amorphous InGaZnO4, O atom (bonded to 1 In, 1 Ga and 1 Zn; 3.92 Å from the defect) at an O vacancy holding two H (charge 0; as two H on metals; the missing O was bonded to 1 Ga and 2 Zn; nearest metals Zn at 1.5 Å, Zn at 2.7 Å, Zn at 2.8 Å, Zn at 3.5 Å and Ga at 3.5 Å) | LAK on r2SCAN geometries (remark: such values missed their lab check; a learned potential made the glass; the structure isn't a minimum in HSE06; includes a lasting rearrangement of the glass) | C_Q(¹⁷O) 4.82 MHz
amorphous indium-gallium oxide (3:1 In:Ga), O atom (bonded to 2 In and 1 Ga at 1.83 to 2.31 Å), pristine structure from quench run 1 | LAK on r2SCAN geometries (remark: such values missed their lab check; a learned potential made the glass) | C_Q(¹⁷O) 4.41 MHz